DFT results

When rhombohedral RuNb3O8 (space group #148) is calculated with SevenNet-0 (machine-learned potential), the lowest optical phonon at the zone centre (negative if imaginary) is -92.75 cm⁻¹.

We ran DFT (PBE) on zincblende aluminum phosphide (+1.2% (110) biaxial strain) and found that its lowest optical phonon at the zone centre (negative if imaginary) is 415.3 cm⁻¹.

When MgCdTe2 (space group P-4m2) (-0.8% uniaxial strain along [001]) is calculated with PET-OMat-S (machine-learned potential), the lowest optical phonon at the zone centre (negative if imaginary) is 44.23 cm⁻¹.

We ran MACE-MPA-0+D3(BJ) (machine-learned potential) on hexagonal WMoS2Te2 (space group #187) (pressure: 4 GPa) and found that its lowest optical phonon at the zone centre (negative if imaginary) is 28.85 cm⁻¹.

When WMoS4 (space group P-6m2) (at 1 GPa) is calculated with DFT-LDA, the lowest optical phonon at the zone centre (negative if imaginary) is 36.46 cm⁻¹.

We ran GFN1-xTB (tight binding) on CuPt-ordered Ga2PAs (space group #160) and found that its lowest optical phonon at the zone centre (negative if imaginary) is 58.83 cm⁻¹.

We ran CHGNet 0.3.0 (machine-learned potential) on trigonal MgCdZnO3 (space group #156) (+1.5% uniaxial deformation along [1-100]) and found that its lowest optical phonon at the zone centre (negative if imaginary) is 79.95 cm⁻¹.

When trigonal Rb4PtPdC4 (space group #164) (+1.5% (0001) biaxial strain) is calculated with PET-MAD-S 1.6 (machine-learned potential), the lowest optical phonon at the zone centre (negative if imaginary) is 36.06 cm⁻¹.

When AgAl3 (space group Pm-3m) is calculated with DFT (PBE), the lowest optical phonon at the zone centre (negative if imaginary) is 90.02 cm⁻¹.

We ran DFT (PBE) on rhombohedral LuAP (LuAlO3) (space group #161) (using the InAlO3 cell parameters) and found that its lowest optical phonon at the zone centre (negative if imaginary) is 125.3 cm⁻¹.

We ran MACE-MPA-0 (machine-learned potential) on Ta2NbVO10 (space group Pm) and found that its lowest optical phonon at the zone centre (negative if imaginary) is -522.1 cm⁻¹.

We ran DFT (PBE) on cubic KInSn (space group #216) and found that its lowest optical phonon at the zone centre (negative if imaginary) is 105.1 cm⁻¹.

We ran PET-MAD-S 1.6 (machine-learned potential) on orthorhombic HfVNbN3 (space group #44) and found that its lowest optical phonon at the zone centre (negative if imaginary) is -149.5 cm⁻¹.

We ran PET-MAD-S 1.6 (machine-learned potential) on NaInTe2 (space group I4/mcm) and found that its lowest optical phonon at the zone centre (negative if imaginary) is 48.14 cm⁻¹.

When monoclinic Y2HfTiO7 (space group #8) is calculated with SevenNet-l3i5+D3(BJ) (machine-learned potential), the lowest optical phonon at the zone centre (negative if imaginary) is 82.67 cm⁻¹.

We ran PET-OMAD-S (machine-learned potential) on orthorhombic RhCu3 (space group #65) (-0.75% (001) biaxial strain) and found that its lowest optical phonon at the zone centre (negative if imaginary) is 91.30 cm⁻¹.

When AlCNi3 (space group Pm-3m) is calculated with MACE-MPA-0 (machine-learned potential), the lowest optical phonon at the zone centre (negative if imaginary) is 54.40 cm⁻¹.

When orthorhombic MgCdSn2S4 (space group #38) is calculated with MACE-MPA-0 (machine-learned potential), the lowest optical phonon at the zone centre (negative if imaginary) is 39.54 cm⁻¹.

We ran DFT (PBEsol) on trigonal SnSi5 (space group #156) (-1.2% (0001) biaxial strain) and found that its lowest optical phonon at the zone centre (negative if imaginary) is 64.36 cm⁻¹.

We ran PBE+D2 on trigonal zinc silicon nitride (ZnSiN2) (space group #156) (pressure: 9 GPa) and found that its lowest optical phonon at the zone centre (negative if imaginary) is 155.0 cm⁻¹.

When monoclinic Ta5TiN3 (space group #8) is calculated with MACE-MPA-0 (machine-learned potential), the lowest optical phonon at the zone centre (negative if imaginary) is 98.48 cm⁻¹.

We ran RPBE on AlBNAs (space group R3m) (-2.25% biaxial strain in the (0001) plane) and found that its lowest optical phonon at the zone centre (negative if imaginary) is 157.0 cm⁻¹.

When rhombohedral Li2NbAsO6 (space group #146) is calculated with MACE-MPA-0 (machine-learned potential), the lowest optical phonon at the zone centre (negative if imaginary) is 128.0 cm⁻¹.

We ran DFT (PBEsol) on rocksalt tin telluride (space group #225) (-2% (110) biaxial strain) and found that its lowest optical phonon at the zone centre (negative if imaginary) is 29.92 cm⁻¹.

We ran DFT (PBEsol) on full-Heusler Li2NaSb (space group #225) and found that its lowest optical phonon at the zone centre (negative if imaginary) is 143.2 cm⁻¹.

When cuprite cuprous oxide is calculated with LDA+U, the lowest optical phonon at the zone centre (negative if imaginary) is 46.65 cm⁻¹.

When hexagonal Cd2MgPb (space group #194) is calculated with MACE-MPA-0 (machine-learned potential) (remark: doubtful: it relaxed to a cell whose proportions differ from the given one's by over 8%), the lowest optical phonon at the zone centre (negative if imaginary) is -73.45 cm⁻¹.

We ran DFT (PBE) on trigonal GaAlP2 (space group #156) (-0.75% uniaxial deformation along [11-20]) and found that its lowest optical phonon at the zone centre (negative if imaginary) is 69.20 cm⁻¹, its mean electronic relative permittivity is 9.242 and its long-wavelength refractive index (mean over directions) is 3.040.

We ran GFN1-xTB (tight binding) on SiGe (space group Pmm2) (-1.5% biaxial strain in the (001) plane) and found that its lowest optical phonon at the zone centre (negative if imaginary) is 57.88 cm⁻¹.

When gamma-TiH (space group P42/mmc) (+1.5% biaxial strain in the (001) plane) is calculated with PET-OMAD-S (machine-learned potential), the lowest optical phonon at the zone centre (negative if imaginary) is 182.1 cm⁻¹.

When TiO2 (I41/amd) is measured, the electronic permittivity is 6.25 (anatase, at 600 nm), the refractive index is 2.52 (anatase) and the size of the birefringence is 0.0732 (anatase, at 589 nm, 298 K). We ran DFT-LDA on anatase (titanium dioxide) and found that its lowest optical phonon at the zone centre (negative if imaginary) is 153.1 cm⁻¹, its mean electronic relative permittivity is 6.673, its long-wavelength refractive index (mean over directions) is 2.583 and its birefringence (extraordinary less ordinary index) is -0.117.

We ran DFT (PBEsol) on rhombohedral Sn3Si7 (space group #160) (-2.4% (0001) biaxial strain, out-of-plane dimension fixed) and found that its lowest optical phonon at the zone centre (negative if imaginary) is 41.44 cm⁻¹.